Simulation summary

Pd2Au3In2 (#12); r²SCAN; interband ε2 (0.5 eV): 65; interband ε2 (0.75 eV): 27; interband ε2 (1 eV): 22; interband ε2 (1.25 eV): 16; interband ε2 (1.5 eV): 12; interband ε2 (2 eV): 8.5
SrIr2Al5 (#71); r²SCAN; interband ε2 (3 eV): 8.9; interband ε2 (5 eV): 7.1
Mg2InSn3 (#65); r²SCAN; interband ε2 (0.5 eV): 132; interband ε2 (0.75 eV): 78; interband ε2 (1 eV): 51; interband ε2 (1.25 eV): 41; interband ε2 (1.5 eV): 34; interband ε2 (2 eV): 18
NbMnCoPt (Pmmm); r²SCAN; interband ε2 (3 eV): 26; interband ε2 (5 eV): 8.2
Ca2NiRhZn (Imm2); r²SCAN; interband ε2 (3 eV): 12; interband ε2 (5 eV): 3.7
Y3Sc3CuTe2 (P-62m); r²SCAN; interband ε2 (0.5 eV): 44; interband ε2 (0.75 eV): 30; interband ε2 (1 eV): 18; interband ε2 (1.25 eV): 21; interband ε2 (1.5 eV): 17; interband ε2 (2 eV): 13
TiNbGe (P4/nmm); r²SCAN; interband ε2 (0.5 eV): 69; interband ε2 (0.75 eV): 50; interband ε2 (1 eV): 39; interband ε2 (1.25 eV): 32; interband ε2 (1.5 eV): 26; interband ε2 (2 eV): 19
Hf4C2BiS (#187); r²SCAN; interband ε2 (3 eV): 9.7; interband ε2 (5 eV): 10